Formula & Symmetry & Theory & Theoretical energy gap [eV] \\
\hline
CaCS$_3$ & R$\bar{3}$c, no. 167 & HSE06 & 2.4 \\